With TASK, we obtain for an O vacancy with added H near the interface of orthorhombic Hf0.5Zr0.5O2(100) on amorphous SiO2 (1.8 Å into the orthorhombic Hf0.5Zr0.5O2 from interface 1) (remark: one site in one model; a metastable level in HSE06; the passivant doesn't stay bonded at the defect; a nearby site is lower; a lower state of another sort isn't counted; includes a wider rearrangement of the stack; its depth differs with its charge; the same calculation in HSE06 missed its lab check) a transition level above valence band of orthorhombic Hf0.5Zr0.5O2 (+3/+2) of 4.05 eV.

With HISS, we obtain for an O vacancy near the interface of orthorhombic Hf0.5Zr0.5O2(100) on amorphous Al2O3 (0.7 Å into the amorphous Al2O3 from interface 1) (remark: one site in one model; a lower structure may be missing; the same calculation in HSE06 missed its lab check) a transition level above valence band of orthorhombic Hf0.5Zr0.5O2 (+2/+1) of 5.10 eV.